Task: estimate the HSE06 result for Fr$_5$Br$_2$I$_3$ in C2/m, monoclinic.
Answer: E$_{form}$ -1.76 eV/atom

Q: What does BEEF-vdW give for CdZnS2 in Cm (remark: doubtful: it includes the strain energy of another functional's geometry)?
A: The E$_{form}$ is -0.76 eV/atom.

Q: What does LDA give for IrInO$_4$ in P2$_1$/c, monoclinic (remark: doubtful: it includes the strain energy of another functional's geometry)?
A: The E$_{form}$ is -1.41 eV/atom.

Q: What does SevenNet-0 (machine-learned potential) give for Zn$_3$S$_2$Te in Imm2, orthorhombic?
A: The E$_{form}$ is -0.66 eV/atom.

Task: estimate the SevenNet-l3i5+D3(BJ) (machine-learned potential) result for ZrPt$_2$S$_6$ in C2/m, monoclinic.
Answer: E$_{form}$ -0.82 eV/atom

Q: What does r²SCAN give for Hf$_7$TiRu$_2$ in P1, triclinic?
A: The E$_{form}$ is -0.30 eV/atom.

Task: estimate the LDA result for MgTe2 in Pnnm (remark: doubtful: it includes the strain energy of another functional's geometry).
Answer: E$_{form}$ -0.52 eV/atom

Q: What does optB88-vdW give for Hf$_4$InGaN$_2$ in P-6m2, hexagonal (remark: doubtful: it includes the strain energy of another functional's geometry)?
A: The E$_{form}$ is -1.27 eV/atom.

Q: What does r²SCAN give for TaTiRu$_4$Rh$_2$Al$_4$ in I4mm, tetragonal?
A: The E$_{form}$ is -0.87 eV/atom.

Q: What does vdW-DF2 give for VCo$_3$Ga$_2$ in P4/mmm, tetragonal (remark: doubtful: it includes the strain energy of another functional's geometry)?
A: The E$_{form}$ is -0.02 eV/atom.

Q: What does PBEsol give for Cr3Pd7 in C2/m (remark: not the ground state)?
A: The E$_{form}$ is 0.00 eV/atom.

Q: What does PBEsol give for BaScSi in P4/nmm, tetragonal?
A: The E$_{form}$ is -0.51 eV/atom.

Task: estimate the GAM result for Au$_9$Sn in C2/m, monoclinic (remark: doubtful: it includes the strain energy of another functional's geometry).
Answer: E$_{form}$ -0.01 eV/atom

Q: What does PET-OMat-S (machine-learned potential) give for La$_2$Ce$_4$CoSn$_2$ in Amm2, orthorhombic (remark: doubtful: it relaxed to a cell whose proportions differ from the given one's by over 8%)?
A: The E$_{form}$ is -0.35 eV/atom.

Q: What does HSE06 give for Mo$_2$GaC in R3m, rhombohedral (remark: doubtful: it includes the strain energy of another functional's geometry)?
A: The E$_{form}$ is -0.14 eV/atom.

Task: estimate the PBEsol result for NaAgGa$_2$Te$_4$ in I-42m, tetragonal.
Answer: E$_{form}$ -0.32 eV/atom